Calculated properties

| Compound | Case | Method | Remark | C 1s XPS chemical shift with respect to C bound to H and 3 F in gas-phase CHF<sub>3</sub> [eV] | CLS_FS of C 1s with respect to C bonded to H and 3 F in gaseous CHF<sub>3</sub> [eV] |
|---|---|---|---|---|---|
| bare monoclinic HfO2(001) | C atom (bonded to H and 3 F) of intact adsorbed CHF3, coverage 0.95 per nm² | r2SCAN ΔSCF on r2SCAN+rVV10 geometries | not checked against measurements; the surface is metastable, as it has a lower form; a bond of the surface opens; less sure, as electrons probably drifted into a level that the hole pulls down | 0.05 | -1.67 |